DFT results

a-Al2O3, reaction Al-O + H2S → Al-SH + H-O of one molecule with one Al-O bond, unreacted molecule adjacent to a 1.77 Å bond picked for a low-energy TS, target Al 4-fold coordinated by O, leaving O 3-fold by Al at 91° and 138° to the bond | r2SCAN+rVV10 (remark: a learned potential made the glass) | distance from the attacked Al to the leaving O: 1.80 Å | distance from the attacked Al to the molecule's S: 2.57 Å | distance from the molecule's S to the transferred H: 1.34 Å | distance from the leaving O to the transferred H: 2.18 Å
amorphous Al2SiO5, reaction Al-O + HF → Al-F + H-O of one molecule with one Al-O bond, at one 1.8 Å bond picked as typical, with the attacked Al bonded to 4 O, and the leaving O to 3 Al at angles of 123° and 127° to the bond, in the product | r2SCAN+rVV10 (remark: a learned potential made the glass; other bonds change too; the molecule falls apart with no barrier; the attacked bond doesn't fully break) | distance from the attacked Al to the leaving O: 2.00 Å | distance from the attacked Al to the molecule's F: 1.87 Å | distance from the molecule's F to the transferred H: 2.40 Å | distance from the leaving O to the transferred H: 1.01 Å
a-Al3O3N, reaction Al-O + H2O → Al-OH + H-O of one molecule with one Al-O bond, at one 1.72 Å bond picked as typical, with the attacked Al bonded to 3 O and 1 N, and the leaving O to 3 Al at angles of 109° and 144° to the bond, with the molecule beside it, before it reacts | r2SCAN+rVV10 (remark: a learned potential made the glass; other bonds change too) | distance from the attacked Al to the leaving O: 1.70 Å | distance from the attacked Al to the molecule's O: 2.91 Å | distance from the molecule's O to the transferred H: 1.02 Å | distance from the leaving O to the transferred H: 3.38 Å
amorphous Zr2Al2O7, reaction Al-O + H2O → Al-OH + H-O of one molecule with one Al-O bond, at one 1.81 Å bond picked as typical, with the attacked Al bonded to 5 O, and the leaving O to 1 Al and 2 Zr at angles of 112° and 133° to the bond, in the product | r2SCAN+rVV10 (remark: a learned potential made the glass; other bonds change too; the attacked bond doesn't fully break) | distance from the attacked Al to the leaving O: 1.86 Å | distance from the attacked Al to the molecule's O: 1.96 Å | distance from the molecule's O to the transferred H: 2.18 Å | distance from the leaving O to the transferred H: 0.99 Å